First-principles data

* Cr$_3$Si$_4$ (No. 139), single gallium impurity atom: r²SCAN Ga solution enthalpy 0.46 eV, Ga solution enthalpy at saturation 0.56 eV, Ga solute misfit volume ΔV 2.4 Å3, heat of solution at saturation minus that from the element 0.10 eV
* Y2Ge5 (Pmmn), dilute Ga solute: r²SCAN Ga solution enthalpy -0.01 eV, Ga solution enthalpy at saturation 0.14 eV, Ga solute misfit volume ΔV 1.5 Å3
* hexagonal NbB$_2$, single gallium impurity atom: r²SCAN Ga solution enthalpy 3.03 eV, Ga solution enthalpy at saturation 3.03 eV, Ga solute misfit volume ΔV 0.1 Å3
* cementite-type Co$_3$C, single gallium impurity atom: r²SCAN Ga solution enthalpy 0.55 eV, Ga solution enthalpy at saturation 0.92 eV, Ga solute misfit volume ΔV 3.4 Å3
* Hf$_3$AlC (No. 63), single gallium impurity atom: r²SCAN Ga solution enthalpy -1.51 eV, Ga solution enthalpy at saturation 0.02 eV, Ga solute misfit volume ΔV -1.7 Å3
* Ti2TaC2 (C2/c), dilute Ga solute: r²SCAN Ga solution enthalpy 2.52 eV, Ga solution enthalpy at saturation 3.79 eV, Ga solute misfit volume ΔV 11.4 Å3
* B20 CrGe, single gallium impurity atom: PBEsol Ga solution enthalpy 0.32 eV, Ga solution enthalpy at saturation 0.46 eV, Ga solute misfit volume ΔV 0.0 Å3, heat of solution at saturation minus that from the element 0.14 eV
* Fe$_2$Si$_3$ (No. 164), single gallium impurity atom: r²SCAN Ga solution enthalpy 0.33 eV, Ga solution enthalpy at saturation 0.39 eV, Ga solute misfit volume ΔV 4.2 Å3, heat of solution at saturation minus that from the element 0.05 eV
* TiCr$_2$ (No. 227), single gallium impurity atom: PBEsol Ga solution enthalpy -0.11 eV, Ga solution enthalpy at saturation 0.76 eV, Ga solute misfit volume ΔV 3.2 Å3
* Zr$_4$N (No. 64), single gallium impurity atom: r²SCAN Ga solution enthalpy 0.42 eV, Ga solution enthalpy at saturation 2.21 eV, Ga solute misfit volume ΔV -6.5 Å3
* NbSi (Cmcm), dilute Ga solute: r²SCAN Ga solution enthalpy 0.06 eV, Ga solution enthalpy at saturation 0.20 eV, Ga solute misfit volume ΔV 2.6 Å3